Simulation summary

According to rev-vdW-DF2, the reaction MoCp(CO)2(NO)* → Mo(cyclo[CCHCHCHCH])(CO)2(NO)* + H* on Mo(110) (remark: this method puts whole depositions too far uphill; a ligand is bound by another atom than usual) has a reaction energy (each species adsorbed separately) of -0.24 eV. According to rev-vdW-DF2, the reaction cyclo[BBB]* → BBB* on Ru(10-15) (remark: not checked against measurements) has a reaction energy (each species adsorbed separately) of -0.58 eV. At the optB88-vdW//rev-vdW-DF2 level, the reaction H2* + Cl* → HCl* + H* on Rh(111) precovered with 7.0 Cl per nm² (1.01 nm² cell) (remark: not checked against measurements) shows a reaction energy (each species adsorbed separately) of -0.09 eV. According to RPBE//rev-vdW-DF2, the elementary step Ni(cyclo[CCHCHCHCH])* → Ni* + cyclo[CCHCHCHCH]* over NiSi2(111) with Si termination (remark: this method puts whole depositions too far uphill) has a reaction energy (each species adsorbed separately) of 0.32 eV. At the r2SCAN+rVV10 level, the etch step HCl(g) → Cl (on 3 W) + H (on 3 W) (HCl breaking its H-Cl bond) on bare WC(0001), ending in W (0.88 nm² cell) (remark: not checked against measurements) shows a reaction energy (from the separated reactants to the product) of -3.38 eV. According to HSE06-D3(BJ)//r2SCAN+rVV10, the reaction BH2* + H* → BH* + H2(g) (elimination from an adsorbed fragment; the group's H leaves with the other site's H) at the two atoms of one dimer (Ge-BH2 and Ge-H) on otherwise H-covered Si(001) with a (2×1) reconstruction (2.36 nm² surface cell) (remark: not checked against measurements; other bonds change too; the initial surface has a lower form; the surface rearranged as it relaxed) has a reaction energy (to the separated products) of 1.41 eV and a reaction energy (to the adsorbed products, before desorption) of 1.37 eV. At the RPBE//rev-vdW-DF2 level, SiHF2(ads) → SiHF(ads) + F(ads) on NiSi(111) with mixed Ni/Si termination (remark: not checked against measurements) shows a reaction energy (each species adsorbed separately) of -0.33 eV. According to rev-vdW-DF2, dissociation of adsorbed SiClI2 into SiI2* and Cl* on Si-terminated TaSi2(10-12) (remark: not checked against measurements) has a reaction energy (each species adsorbed separately) of -0.19 eV. At the rev-vdW-DF2 level, RhF* + H* → Rh* + HF* on RhAl(110) (mixed Al/Rh termination) (remark: this method puts whole depositions too far uphill) shows a reaction energy (each species adsorbed separately) of 0.54 eV. According to r2SCAN+rVV10, the reaction Cl* + H* → HCl(g) (recombinative desorption; both atoms leave one Si atom) with both atoms from the first of two neighbouring top atoms that aren't dimerised (SiH-Cl and SiH-H) on Si(001)-2×1:H (otherwise fully H-covered) at +3.0% in-plane strain (2.51 nm² surface cell) (remark: not checked against measurements) has a reaction energy (to the separated products) of 2.57 eV, a reaction energy (to the adsorbed products, before desorption) of 2.27 eV and a desorption energy of the gaseous product of 0.31 eV. According to r2SCAN+rVV10//rev-vdW-DF2, the reaction CH3OH* → CH2OH* + H* on Si-terminated CoSi2(111) (remark: not checked against measurements) has a reaction energy (each species adsorbed separately) of 0.08 eV. According to optB88-vdW//rev-vdW-DF2, the reaction CH3NH2* → CH3* + NH2* on Co/Si-terminated CoSi(100) (remark: not checked against measurements) has a reaction energy (each species adsorbed separately) of -0.36 eV.